First-principles data

- γ-Cu9Al4, neutral Al vacancy (11-fold site), supercell of 52 atoms: PBEsol density of states within about 0.4 eV of the Fermi level 0.241 states/eV per atom
- WMo (space group Cmme), (010) surface, 6.7 Å film: PBEsol work function 4.84 eV
- Hf2TiCrN4 (space group I-4m2, tetragonal), (100) surface plane, 8.8 Å thin film: WC work function 2.62 eV
- Sm2O2S (space group P-3m1, trigonal), (10-11) surface plane, 8.9 Å thin film: PBEsol surface energy 1.37 J/m2
- Y7Pd2Se2 (space group Imm2, orthorhombic), (010) surface plane, 22.7 Å thin film: HSE06 calculated band gap 0.00 eV
- RbAlSe2 (space group C2/c, monoclinic): PBEsol extinction coefficient at 193 nm 1.807, long-wavelength refractive index (mean over directions) 2.032
- La2Y2O (space group P4/mmm, tetragonal), Gd incorporated on the Y sublattice (14-fold site), 1 in every 12 substituted: SevenNet-l3i5 (machine-learned potential) substitution energy 0.00 eV
- IrCoGe4 (space group P4/mmm, tetragonal), (101) surface plane, 6.6 Å thin film: BLYP work function 4.24 eV
- NiCuZnAl (space group P4mm, tetragonal), (110) surface plane, 4.1 Å thin film: PBEsol work function 4.63 eV
- CuInS2 (space group Pnma, orthorhombic), (100) surface plane, 6.4 Å thin film: SOGGA calculated band gap 1.25 eV [measured: bulk CuInS2 (chalcopyrite, I-42d): band gap = 1.5 eV (298 K)]
- LaIrGe (space group P2_13, cubic): PBEsol formation energy -0.80 eV/atom
- ordered In2S1.5Se1.5 (space group Pm, monoclinic), 2D form, 2-layer stack: EV93 (remark: doubtful) electron affinity 3.89 eV
- ordered RuGe0.5Si0.5 (space group Fm-3m, cubic), (110) surface plane, 4.2 Å thin film: TM (remark: doubtful) density of states within about 0.2 eV of the Fermi level 0.874 states/eV per atom
- TaSn2 (space group P6_422, hexagonal), (0001) surface plane, 12.3 Å thin film: r2SCAN work function 4.27 eV
- MgZrPd2 (space group Fm-3m, cubic), (110) surface plane, 6.9 Å thin film: mBEEF work function 4.08 eV
- Ta2NbSi2 (space group P4/mbm, tetragonal): PBEsol elastic constant C33 310.7 GPa, elastic constant C44 147.2 GPa, highest zone-centre vibration of the computed cell 471.1 cm⁻¹, energy of mixing from Nb3Si2 and Ta3Si2 in the P4/mbm structure 15.74 meV/atom, Poisson's ratio (Hill average) 0.266, longitudinal speed of sound in a polycrystal 5.885 km/s